Simulation summary

Within r²SCAN+U, CsFePaO5 (C2/c) is found to have an electron effective mass of 0.94 m_e. MgZn3W4O16 (P2) was studied in r²SCAN, where its electron effective mass equals 1.80 m_e. Within r²SCAN+rVV10, CsMg4Sb3 (P4/mmm) is found to have an electron effective mass of 0.37 m_e. Within r²SCAN, NaAsTeO6 (P-31c) is found to have an electron effective mass of 0.49 m_e. Within r²SCAN, Sr3(Se2O5)(SeO3)Cl2 (Pnma) is found to have an electron effective mass of 5.50 m_e. Within r²SCAN+U, ZnNiSnF6 (P312) is found to have an electron effective mass of 5.10 m_e. Within r²SCAN+rVV10, C9H22ClNO6 (P-1) is found to have an electron effective mass of 1.90 m_e. YAgHg2F8 (I422) was studied in r²SCAN, where its electron effective mass equals 0.53 m_e. Ba3Rh2MoO9 (P63/mmc) was studied in r²SCAN, where its electron effective mass equals 7.80 m_e. Within r²SCAN+rVV10, LiTl2RuCl6 (P-3m1) is found to have an electron effective mass of 4.40 m_e. Within r²SCAN, LaGaOS2 (Pca21) is found to have an electron effective mass of 1.90 m_e. MgBeSe2 (Cm) was studied in r²SCAN, where its electron effective mass equals 0.45 m_e.